Calculated properties

amorphous phase of In-Ga-Zn-O with 4:1:1 cation stoichiometry, O atom (bonded to 4 In; 2.92 Å from the defect) at an O vacancy with one H 2.6 Å away (charge -1; as H on metal; the missing O was bonded to 3 In and 1 Zn; the metals nearest to the vacant site are Ga at 1.7 Å, In at 1.7 Å, In at 2.5 Å, In at 2.9 Å and Zn at 3.2 Å) by r2SCAN (remark: not checked against measurements; a learned potential made the glass; metals trap two of the electrons, and in HSE06 such forms are almost never as stable as charge +1; without the cell's charged background, about 0.2 eV higher per unit of positive charge; with the core hole its sign may differ) -> O 1s XPS binding energy shift (initial-state approximation) referenced to the mean of all O sites in the defect-free film 0.17 eV, O 1s binding energy shift without final-state effects, relative to the same atom in the absence of the defect -0.01 eV
4H-carborundum (P63mc, #186), Ir substitutional on Si, 4H polytype, charge -2, spin 3/2, on the hexagonal site of Si, about C3v symmetry, nucleus: C with 4 Si at 1.86 to 1.91 Å, 4.77 Å from the atom with the most spin, mean of 6 alike by PBEsol on HSE06 geometries -> carbon-13 contact hyperfine coupling 9.24 MHz, axial component b of the carbon-13 hyperfine tensor (A∥ = a + 2b) 0.89 MHz, site spin magnetisation (Voronoi-cell integration) 0.026 electrons
(101)-oriented alpha-cristobalite SiO2 with 4.9 Q3 Si-OH surface sites per nm², band of the rock of CH3 bonded to Ga (the lower in wavenumber of 2 such; 2 modes per cell) at the reacting site after the step Hf-O-H* + GaMe3 → Hf-O-GaMe2* + CH4 (earlier: HfCl4 binds at O-H and loses Cl as HCl, then H2O replaces the grafted group's Cl with OH, releasing HCl (three times)), simulation cell of 1.6 nm² by r2SCAN+rVV10 (remark: such values missed their lab check in r2SCAN+rVV10; the product may have lower forms) -> min. harmonic freq. in the band 677 cm-1, position of the band's highest-lying mode in the harmonic approximation 706 cm-1, harmonic vibrational frequency for an electric field normal to the surface 706 cm-1, IR frequency in the harmonic approximation, with the E-field along the surface 688 cm-1
SnS-type Janus monolayer PbSnTe2 having Sn–Te atoms on the top face and Pb–Te atoms on the bottom face, after relaxation of an initially polar structure by HSE06 on r2SCAN+rVV10 geometries (remark: not checked against measurements) -> in-plane dipole moment per unit area (2D polarization) 138 pC/m, voltage of the top-side vacuum with respect to the bottom-side vacuum -0.337 V, mean effective charge of a metal cation over its polar off-centre shift 6.1 e
Ge(111), with one H on each top Ge atom, etch step (*Ge)SiCl3 + HF(g) → *GeH + SiCl3F(g) (HF breaking the last Si-Ge back bond), 1.25 nm² cell by transition-state theory on rev-vdW-DF2//r2SCAN+rVV10 (remark: r2SCAN+rVV10 missed its lab check on barriers) -> common logarithm of the rate in s⁻¹ per empty site for crossing the barrier from the gas at 1 Torr and 25 °C -21.1, common logarithm of the rate in s⁻¹ per empty site for crossing the barrier from the gas at 1 Torr and 250 °C -10.9, common logarithm of the rate in s⁻¹ per empty site for crossing the barrier from the gas at 1 Torr and 600 °C -5.3, log₁₀ of the surface reaction rate constant k (s⁻¹) from the adsorbed state at 25 °C -15.1, log₁₀ of the surface reaction rate constant k (s⁻¹) from the adsorbed state at 250 °C -3.7
calcium difluoride (Fm-3m, #225), Si diffusing interstitially, path: the lowest for long-range travel, charge 0 by PBEsol (remark: a rival form or path lies close; not checked against measurements) -> lowest principal value of the elastic dipole difference, saddle point minus orientation-averaged ground state (positive = expansive) -4.1 eV, middle eigenvalue of ΔP = P_saddle − ⟨P_ground state⟩, with ⟨ ⟩ the average over orientations (positive for lattice expansion) -1.6 eV, highest principal value of the activation elastic dipole tensor (saddle point minus orientation-averaged ground state, positive for expansion) 8.0 eV
CH3CH2OH* → CH3CH2O* + H*, Ru(0001), 3.1 Me-amd nm⁻² precoverage, 1.59 nm² cell, Me-amd: N,N'-dimethylacetamidinate by harmonic transition-state theory on optB88-vdW//rev-vdW-DF2 (remark: the same calculation in rev-vdW-DF2 missed its lab check on clean surfaces' barriers) -> log10(kf/s⁻¹) at 200 °C 5.6, log10(kf/s⁻¹) at 300 °C 6.7, log10(kf/s⁻¹) at 400 °C 7.5, log10 of the site-normalized backward rate constant in s⁻¹ at unit coverages, 300 °C 4.9
zinc-blende InP (F-43m), Fe on In's site, neutral, 5 unpaired electrons by HSE06 (partly with r2SCAN force constants) + T-matrix (remark: not checked against measurements; leaves out scattering by the defect's spin or reorientation) -> lowest phonon resonance frequency (sharp or broad resonance) in the scattering phase shifts 2.5 THz
pristine Ta(110), ordered monolayer of the thiol C12H23F3S (R-SH → RS* + ½ H2, R = 12,12,12-trifluorododecyl), surface density 3.72 molecules per nm², 2 in each cell by rev-vdW-DF2 (remark: this kind of calculation missed its lab check; such changes were mostly too negative) -> change in work function after coating (Δφ) -1.17 eV
β-Si3N4(10-10) with 4.5 NH2 and 4.5 NH per nm², after replacing 0.8 NH2 per nm² by Br, reaction NH2(surface) + 1/2 Br2(g) → Br(surface) + 1/2 N2(g) + H2(g), 1.32 nm² cell by r2SCAN+rVV10 (remark: not checked against measurements) -> cumulative average reaction energy up to this coverage, starting from zero 0.23 eV
polar Pca2₁ HfO2 with cation-site fractions of 3.12% Mg and 3.12% Mo, mechanically free, single Hf30MgMoO64 SQS, monodomain, long axis as 1, polarization as 3, sign of P taken from the fluorite reference by LDA (remark: not checked against measurements) -> elastic stiffness constant C11 407 GPa, elastic stiffness constant C22 404 GPa, elastic stiffness constant C33 391 GPa, elastic stiffness constant C23 135 GPa, elastic stiffness constant C13 126 GPa, elastic stiffness constant C12 161 GPa
cubic BN (F-43m) with C at 1.56% of the B positions and a dopant density of 1.3 × 10²¹ /cm³, ordered neutral dopants, r2SCAN lattice parameters of the pristine host, site symmetry 3m, spin-orbit coupling neglected by HSE06 on r2SCAN geometries (remark: not checked against measurements) -> minority-spin energy shift of the lowest split CBM component (doped minus undoped) -0.305 eV, weight of the conduction band minimum (CBM) state in its lowest split level, minority spin 27 %, ΔE on doping, 2nd-lowest split CBM level (minority spin) 0.022 eV, 2nd-lowest Ec sublevel spectral weight (minority spin) 66 %
C (Fd-3m), Mg on C's site next to a vacancy of C, charge -3, spin 1/2, about Ci symmetry, nucleus: C with 3 C at 1.49 to 1.51 Å and 1 Mg at 2.06 Å, 2.75 Å from the atom with the most spin, mean of 2 alike by HSE06 -> smallest-magnitude principal component of the carbon-13 HFC tensor 50.8 MHz, A(¹³C) principal value (second largest in magnitude) 51.2 MHz, largest-magnitude principal component of the carbon-13 HFC tensor 111 MHz, core polarisation term of the ¹³C isotropic HFCC -22.3 MHz
AlHCl* → AlCl* + H* step on a η2-CuAl(001) slab with Al/Cu termination, Miller indices referred to axes b < c < a by optB88-vdW//rev-vdW-DF2 (remark: this method puts whole depositions too far uphill) -> ΔE_rxn (species adsorbed separately) 0.16 eV
baddeleyite-type hafnium(IV) oxide, vanadium substitutional on Hf, charge -1, spin 1, about C1 symmetry, nucleus: O with 3 Hf at 2.12 to 2.21 Å and 1 V at 2.18 Å, 2.18 Å from the atom with the most spin by r2SCAN on HSE06 geometries (remark: in a test radical the isotropic part was over 25% off the all-electron value) -> a_iso(¹⁷O) 0.78 MHz, A_dip(¹⁷O) (A∥ = A_iso + 2A_dip) 1.05 MHz
m-zirconium(IV) oxide, Ir substitutional on Zr, total magnetic moment 1 μB for q = -2 and 0 μB for q = -3 by DD-r2SCAN (remark: one charge is never the lowest (negative U); such values missed their lab check) -> vertical emission energy for radiative electron capture at charge state -2 0.64 eV, vertical photoionisation energy for electron release from charge state -3 2.50 eV
amorphous phase of In-Ga-Zn-O with 2:1:1 cation stoichiometry, O atom (bonded to 1 Ga and 3 Zn; 2.90 Å from the defect) at an O vacancy holding one H (charge -1; as H on metal; the missing O was bonded to 1 In, 1 Ga and 1 Zn; nearest metals Zn at 1.5 Å, Ga at 1.8 Å, In at 2.0 Å, Ga at 2.7 Å and Zn at 3.5 Å) by r2SCAN (remark: not checked against measurements; a learned potential made the glass; the structure isn't a minimum in HSE06; it may ionize in a larger cell; metals trap two of the electrons, and in HSE06 such forms are almost never as stable as charge +1; without the cell's charged background, about 0.2 eV higher per unit of positive charge; with the core hole its sign may differ) -> O 1s XPS binding energy shift (initial-state approximation) referenced to the mean of all O sites in the defect-free film 0.31 eV, O 1s binding energy shift without final-state effects, relative to the same atom in the absence of the defect -0.18 eV
diamond cubic Si (Fd-3m), As on Si's site next to Te on Si's site, net spin 1 μB at charge +2 and 0 μB at charge +1 by HSE06 (remark: it has rearranged away from the named sites; the pair isn't bound at some charges; other motions may carry the capture; one vibration describes it poorly; such barriers missed their lab check, and real ones can be far lower) -> nonradiative electron capture barrier in the Marcus approximation, charge state +2 before capture 0.34 eV
amorphous In-Ga-Zn oxide (In:Ga:Zn = 2:1:3), Ga atom (bonded to 5 O; 3.07 Å from the defect) at an O vacancy (charge +2; the missing O was bonded to 3 In and 1 Ga; nearest metals In at 2.2 Å, In at 2.3 Å, In at 2.5 Å, Ga at 2.6 Å and Ga at 3.1 Å) by r2SCAN (remark: such values missed their lab check; a learned potential made the glass) -> ⁷¹Ga quadrupolar coupling constant C_Q 6.1 MHz, EFG asymmetry parameter η 0.62
beta-Ga2O3 (C2/m), Rh on Ga's site, on the Ga site with 6 O neighbours at a mean 2.00 Å, net spin 1 μB at charge +1 and 0 μB at charge 0 by r2SCAN + one-dimensional multiphonon theory with HSE06 coupling (remark: the host also self-traps holes; from an extrapolated curve; such values missed their lab check badly, and real capture can be far faster) -> σp (direct multiphonon, 300 K, q = 0) 6.4e-16 cm²
amorphous ternary oxide containing gallium and zinc in a mole ratio of 5 to 1, O atom (bonded to 2 Ga and 1 Zn; 2.45 Å from the defect) at an O vacancy holding one H (charge +1; as H on metal; the missing O was bonded to 2 Ga and 1 Zn; nearest metals Ga at 1.7 Å, Zn at 2.0 Å, Ga at 2.5 Å, Ga at 2.8 Å and Ga at 3.2 Å) by LAK on r2SCAN geometries (remark: such values missed their lab check; a learned potential made the glass) -> C_Q(¹⁷O) 6.20 MHz
cubic BAs (F-43m), Re on B's site by r2SCAN with HSE06 band edges -> sole stable charge state 0.00 e
amorphous ternary oxide containing indium and gallium in a mole ratio of 1 to 1, O atom (bonded to 2 In and 1 Ga; to 2 In and 2 Ga without the defect; 3.01 Å from the defect) at interstitial H (charge +1; as a hydroxyl; nearest metals In at 2.5 Å, Ga at 2.7 Å, In at 2.7 Å, In at 2.8 Å and Ga at 2.9 Å) by r2SCAN (remark: such values missed their lab check; a learned potential made the glass) -> C_Q(¹⁷O) 2.95 MHz, EFG asymmetry parameter η 0.35
gaseous GeCl3(NiPr2), name: trichloro(diisopropylamino)germane by binary-encounter-Bethe (BEB) theory on Hartree-Fock orbitals with an ωB97M-V threshold (remark: this method missed its lab check) -> maximum total ionisation cross section by electron impact 28.8 Å²